Simulation summary

bare W(110) versus amorphous Si3N4 with 4.3 NH2 and 4.3 NH per nm², initial uptake of dicarbonyl(methylcyclopentadienyl)(nitrosyl)molybdenum after the inhibitor acetic acid (100 Pa; a full layer wherever it stays), at 10 Pa precursor / transition-state theory on r2SCAN+rVV10 (no better than guessing on published processes) (remark: this method missed its lab check on sticking probabilities; first steps on ideal surfaces, not a film's selectivity; one patch of a glass that a learned potential made; the slab has a lower form; this approach missed its lab check on selectivity; uptake on Si3N4 may be too high; uptake on W(110) is rough) / log10 of the ratio of the uptake rate on W(110) to that on Si3N4 at 150 °C -4.2 / log10 of the ratio of the uptake rate on W(110) to that on Si3N4 at 250 °C -4.0 / log10 of the ratio of the uptake rate on W(110) to that on Si3N4 at 350 °C -3.9